When m-HfO2 (under 7.5 GPa) is calculated with PBEsol, the maximum first-shell Hf–neighbour separation r_max is 2.188 Å and the ΔV/V0 is -4.311 %. We ran PBEsol on HfTiNb2N4 in P2/m (biaxial ε∥ = +1.5%, (001) plane) and found that its maximum first-shell Hf–neighbour separation r_max is 2.195 Å and its strain along the (001) plane normal is -1.415 %. We ran PBE on HfReS2Te2 in Imm2 (biaxial ε∥ = -1%, (001) plane) and found that its maximum first-shell Hf–neighbour separation r_max is 2.468 Å and its strain along the (001) plane normal is 1.022 %. When HfGeSi4N8 in Pm (biaxial ε∥ = +2.4%, (001) plane) is calculated with PBEsol, the maximum first-shell Hf–neighbour separation r_max is 2.023 Å and the strain along the (001) plane normal is -1.727 %. When Hf2TiVO8 in Pm (biaxial ε∥ = +0.75%, (010) plane) is calculated with PBEsol, the maximum first-shell Hf–neighbour separation r_max is 2.163 Å and the strain along the (010) plane normal is -0.584 %. When Hf2Ti3NbN6 in C2/m (biaxial ε∥ = -2%, (001) plane) is calculated with r²SCAN, the maximum first-shell Hf–neighbour separation r_max is 2.266 Å and the strain along the (001) plane normal is 1.186 %. We ran PBEsol on HfVSe4 in Cmmm (+1% uniaxial deformation along [100]) and found that its maximum first-shell Hf–neighbour separation r_max is 2.700 Å and its average transverse strain is -0.352 %. We ran LDA on BaSrHfTiO6 in Pmm2 (biaxial ε∥ = -4.5%, (001) plane) and found that its maximum first-shell Hf–neighbour separation r_max is 2.324 Å and its strain along the (001) plane normal is 6.435 %. When HfSnS4 in C2/m (-2.4% uniaxial deformation along [001]) is calculated with PBE+D3(BJ), the maximum first-shell Hf–neighbour separation r_max is 2.563 Å and the average transverse strain is 0.637 %. We ran r²SCAN on HfTiO4 in Pmc21 (+1.5% biaxial strain in the (100) plane) and found that its maximum first-shell Hf–neighbour separation r_max is 2.159 Å and its strain along the (100) plane normal is -0.751 %. When Hf3CN2 in P2/m (biaxial ε∥ = +1%, (100) plane) is calculated with r²SCAN, the maximum first-shell Hf–neighbour separation r_max is 2.313 Å and the strain along the (100) plane normal is -0.546 %. We ran PBE on HfNb7C2N6 in Pmm2 (under 10 GPa) and found that its maximum first-shell Hf–neighbour separation r_max is 2.234 Å and its ΔV/V0 is -3.124 %. We ran r²SCAN on HfZr2TiO8 in P2/m (biaxial ε∥ = +1%, (001) plane) and found that its maximum first-shell Hf–neighbour separation r_max is 2.092 Å and its strain along the (001) plane normal is -1.242 %. When HfMoP2 in Imm2 (-1.6% uniaxial deformation along [001]) is calculated with PBE, the maximum first-shell Hf–neighbour separation r_max is 2.603 Å and the average transverse strain is 0.448 %. We ran PBE on Fe2HfSi2 in Pbcm (-3% biaxial strain in the (100) plane) and found that its maximum first-shell Hf–neighbour separation r_max is 3.243 Å and its strain along the (100) plane normal is 2.013 %. We ran PBE on MgHfSi2O7 in C2 (biaxial ε∥ = -1.2%, (010) plane) and found that its maximum first-shell Hf–neighbour separation r_max is 2.141 Å and its strain along the (010) plane normal is 1.098 %. When HfGeO4 in Pmn2_1 (biaxial ε∥ = -1.6%, (001) plane) is calculated with PBEsol, the maximum first-shell Hf–neighbour separation r_max is 2.126 Å and the strain along the (001) plane normal is 2.440 %. When Hf3ZrO8 in Pmm2 (under 4 GPa) is calculated with PBEsol, the maximum first-shell Hf–neighbour separation r_max is 2.063 Å and the ΔV/V0 is -1.945 %. We ran PBE on Hf2ZrNbN4 in P2/m (biaxial ε∥ = -2.4%, (001) plane) and found that its maximum first-shell Hf–neighbour separation r_max is 2.213 Å and its strain along the (001) plane normal is 2.132 %. We ran r²SCAN on Hf2SnGeO8 in Cmmm and found that its maximum first-shell Hf–neighbour separation r_max is 2.086 Å. We ran r²SCAN on HfZr2TiSi4 in Pmm2 (under 3 GPa) and found that its maximum first-shell Hf–neighbour separation r_max is 3.092 Å and its ΔV/V0 is -2.462 %. When Hf2ZrTiO8 in Pm (biaxial ε∥ = +1.5%, (001) plane) is calculated with PBEsol, the maximum first-shell Hf–neighbour separation r_max is 2.341 Å and the strain along the (001) plane normal is -1.724 %. When HfVO4 in Cmmm (-1% uniaxial deformation along [001]) is calculated with PBE, the maximum first-shell Hf–neighbour separation r_max is 2.103 Å and the average transverse strain is 0.376 %. We ran PBE on Hf4PtSi3 in Pm (biaxial ε∥ = +1.5%, (001) plane) and found that its maximum first-shell Hf–neighbour separation r_max is 2.970 Å and its strain along the (001) plane normal is -1.489 %.